Compound; Case; Method; r_min(Zr–C), charge state q = +1 [angstrom]; Magnitude of the Zr displacement from its lattice site for defect charge +1 [angstrom]; r_min(Zr–Si), charge state q = 0 [angstrom]; Magnitude of the Zr displacement from its lattice site for defect charge 0 [angstrom]; r_min(Zr–C), charge state q = -1 [angstrom]; Magnitude of the Zr displacement from its lattice site for defect charge -1 [angstrom]
4H-silicon carbide; substitutional Zr on the C site (ZrC), on the 2a site with 4 Si neighbours at a mean 1.89 Å; r²SCAN; 2.33; 0.96; 2.30; 0.96; 2.30; 0.98